DFT results

Formula & Symmetry & System & Method & Remark & Result \\
\hline
MgHg4S3Se2 & R3m & - & PBEsol & - & G_VRH 15.28 GPa; VRH Young's modulus 41.97 GPa; elastic stiffness coefficient c11 81.31 GPa; elastic stiffness coefficient c12 45.06 GPa; elastic stiffness coefficient c13 39.61 GPa; elastic stiffness coefficient c33 85.75 GPa \\
Mo2WPt6Cu3 intermetallic & Cmmm, no. 65 & -1% biaxial strain in the (001) plane & HISS & - & average DOS within approximately ±0.4 eV of the Fermi level 0.394 states/eV per atom \\
LaRhP (lanthanum rhodium phosphide) & P63/mmc, no. 194 & - & PBEsol & - & incompressibility 126 GPa \\
InB2N3 & P63/m, no. 176 & - & r2SCAN+rVV10 & - & calculated bandgap 2.4 eV \\
Ni2Ga2Se5 (nickel gallium selenide) & P-3m1, no. 164 & - & LDA & without LO-TO splitting & ω_max(Γ) 300 1/cm \\
Bi2AsS2 & C2/m, no. 12 & - & MACE-MPA-0 (machine-learned potential) & - & volume per atom 27 Å3/atom \\
LiYbTe2 (lithium ytterbium telluride) & Fd-3m, no. 227 & - & PBEsol & - & CBM effective mass 0.32 m_0 \\
LaMnAl6 intermetallic & P4/mmm, no. 123 & - & HSE06 & doubtful & elastic stiffness coefficient c44 39.85 GPa; ν (Hill average) 0.264; aggregate compressional wave velocity VP 5.785 km s⁻¹; speed of sound (shear waves, polycrystal) 3.275 km s⁻¹; elastic-constant Debye temperature TD 400.3 K \\